First-principles data

tetragonal SnLaBa (No. 139) was studied in r2SCAN, where its r2SCAN resistivity of a square wire of width 8 nm at 300 K equals 147.9 μΩ cm. Within r2SCAN, orthorhombic GaNiY2Ge5 (No. 38) is found to have a r2SCAN resistivity of a square wire of width 8 nm at 300 K of 45.4 μΩ cm. Within r2SCAN, Ti2V2C3 (C2/c) is found to have a r2SCAN resistivity of a square wire of width 8 nm at 300 K of 52.4 μΩ cm. orthorhombic IrNiSi (No. 62) was studied in r2SCAN, where its r2SCAN resistivity of a square wire of width 8 nm at 300 K equals 56.2 μΩ cm. Within r2SCAN, orthorhombic Hf3CSb (No. 63) is found to have a r2SCAN resistivity of a square wire of width 8 nm at 300 K of 35.7 μΩ cm. In3S4 (C2/m) was studied in r2SCAN, where its r2SCAN resistivity of a square wire of width 8 nm at 300 K equals 70.0 μΩ cm.